At the r2SCAN level, the (101) surface of Co2GeP (P21/c) (no spin) shows a work function φ of 4.99 eV. At the r2SCAN level, the (210) surface of Heusler Co2ZrSn (Fm-3m) shows a work function φ of 3.88 eV. According to r2SCAN, the (11-20) face of Fe₃NiSi (R3m) has a work function φ of 4.77 eV. At the r2SCAN level, the (2 1 0) face of Fe₈Co (I4/mmm) shows a work function φ of 4.24 eV. According to r2SCAN, the (110) surface of Ni5Ge (Cmme) has a work function φ of 4.90 eV. At the r2SCAN level, the (3 1 0) face of Hf₂Ni (I4/mcm) (without spin polarization) shows a work function φ of 3.76 eV. At the r2SCAN level, the (3 0 1) face of NdTh₈ (I4/mmm) shows a work function φ of 3.54 eV. At the r2SCAN level, the (1 0 3) face of TiV₂C₂ (Immm) shows a work function φ of 4.16 eV. According to r2SCAN, the (0 2 1) face of Fe₆Ge₅ (C2/m) has a work function φ of 4.70 eV. According to r2SCAN, the (11-20) face of HfTi₂MnCo₈ (R3m) has a work function φ of 4.20 eV. According to r2SCAN, the (1 1 1) face of Mn₅Co₂ (C2/m) has a work function φ of 4.01 eV. According to r2SCAN, the (1 0 -1) face of MnFeSi₂ (P2₁) has a work function φ of 4.87 eV. According to r2SCAN, the (1 0 1) face of Zr₂Mo₂C₃ (C2/m) has a work function φ of 3.71 eV. At the r2SCAN level, the (1 3 1) face of TiTa₂C₂ (C2/c) shows a work function φ of 3.94 eV. At the r2SCAN level, the (1 0 0) face of NaIn₈ (I4/mmm) shows a work function φ of 3.53 eV. According to r2SCAN, the (10-13) face of FeCo₃Al₂ (P-3m1) has a work function φ of 4.58 eV.